Simulation summary

compound; symmetry; case; theory; remark; result
α-germanium monotelluride; R3m, rhombohedral; W_Ge, each chemical potential set to the energy per atom of the pure element; r²SCAN+rVV10 with HSE06 band edges; not checked against measurements; "formation energy with Fermi level in mid gap 2.26 eV; most stable charge with Fermi level in mid gap 1 e"
magnesia (MgO); -; Pb_Mg, each chemical potential set to the energy per atom of the pure element; r²SCAN with HSE06 band edges; not checked against measurements; "formation energy with Fermi level in mid gap 7.52 eV; most stable charge with Fermi level in mid gap 0.00 e"
GaAl7N8; Cm; Si on Al's site, an ordered alloy, on the 4b site with 4 N neighbours at a mean 1.89 Å, with the pure elements as reservoirs; HSE06 hybrid DFT; not checked against measurements; "formation energy with Fermi level in mid gap 0.55 eV; most stable charge with Fermi level in mid gap 1 e; formation energy with Fermi level at valence band top (charge +1) -2.07 eV"
3C-SiC; F-43m; Mo on C's site, with the pure elements as reservoirs; r²SCAN with HSE06 band edges; "not converged with the cell's size; not checked against measurements"; "formation energy with Fermi level in mid gap 7.30 eV; most stable charge with Fermi level in mid gap 2 e"
rutile SnO2; P42/mnm; H on O's site, with the pure elements as reservoirs; HSE06 hybrid DFT; not checked against measurements; "formation energy with Fermi level in mid gap 2.51 eV; most stable charge with Fermi level in mid gap 1 e; formation energy with Fermi level at valence band top (charge +1) 1.08 eV"
YAl3N4; Cm, monoclinic; B_Y, ordered structure, atoms exchanged with the bulk elements; rev-vdW-DF2 with HSE06 band edges; not checked against measurements; "formation energy with Fermi level in mid gap 0.66 eV; most stable charge with Fermi level in mid gap 0.00 e"
ordered Hf0.5Zr0.5O2; P-1, triclinic; Na_Zr, ordered structure, atoms exchanged with the bulk elements; rev-vdW-DF2 with HSE06 band edges; "an unsure finite-size correction; not checked against measurements"; "formation energy with Fermi level in mid gap 7.27 eV; most stable charge with Fermi level in mid gap -3 e"
Cu2O; Pn-3m; Au on Cu's site, with the pure elements as reservoirs; rev-vdW-DF2 with HSE06 band edges; not checked against measurements; "formation energy with Fermi level in mid gap 0.89 eV; most stable charge with Fermi level in mid gap 0.00 e"
lead zirconate titanate 50/50 (Pb2ZrTiO6); R3m, rhombohedral; Al_i, each chemical potential set to the energy per atom of the pure element; r²SCAN with HSE06 band edges; "a lower state may be missing; not checked against measurements"; "formation energy with Fermi level in mid gap -2.53 eV; most stable charge with Fermi level in mid gap 3 e"
alpha-Si3N4; P31c; Nb on Si's site, on the 6c site with 4 N neighbours at a mean 1.74 Å, with the pure elements as reservoirs; rev-vdW-DF2 with HSE06 band edges; not checked against measurements; "formation energy with Fermi level in mid gap 2.96 eV; most stable charge with Fermi level in mid gap 1 e"
indium(III) arsenide (InAs); -; K_In, each chemical potential set to the energy per atom of the pure element; HSE06 hybrid DFT; "not converged with the cell's size; not checked against measurements"; "formation energy with Fermi level in mid gap 2.75 eV; most stable charge with Fermi level in mid gap 0.00 e; formation energy with Fermi level at valence band top (charge 0) 2.75 eV"
wurtzite ZnO; P63mc; Rh on Zn's site, with the pure elements as reservoirs; r²SCAN with HSE06 band edges; not checked against measurements; "formation energy with Fermi level in mid gap 3.78 eV; most stable charge with Fermi level in mid gap 1 e"
CuAu-ordered Ga0.5Al0.5As; P-4m2, tetragonal; W_i, ordered structure, atoms exchanged with the bulk elements; HSE06 hybrid DFT; "a lower state may be missing; a hybrid suits this metal reservoir poorly; not checked against measurements"; "formation energy with Fermi level in mid gap 4.55 eV; most stable charge with Fermi level in mid gap 1 e; formation energy with Fermi level at valence band top (charge +3) 3.12 eV; formation energy with Fermi level at valence band top (charge +2) 3.14 eV; formation energy with Fermi level at valence band top (charge +1) 3.62 eV; formation energy with Fermi level at valence band top (charge 0) 4.59 eV"
Al7BN8; Cm, monoclinic; C_N, ordered alloy, Wyckoff position 2a, neighbors: 1 B + 3 Al, mean distance 1.83 Å, elemental reservoirs; rev-vdW-DF2 with HSE06 band edges; not checked against measurements; "formation energy with Fermi level in mid gap 3.81 eV; most stable charge with Fermi level in mid gap -1 e"
A-lanthanum(III) oxide; -; Ta_La, each chemical potential set to the energy per atom of the pure element; rev-vdW-DF2 with HSE06 band edges; not checked against measurements; "formation energy with Fermi level in mid gap 1.52 eV; most stable charge with Fermi level in mid gap 2 e"
zinc-blende CdS; F-43m; interstitial B, with the pure elements as reservoirs; r²SCAN with HSE06 band edges; "a lower state may be missing; an unsure finite-size correction; not checked against measurements"; "formation energy with Fermi level in mid gap 1.94 eV; most stable charge with Fermi level in mid gap 3 e"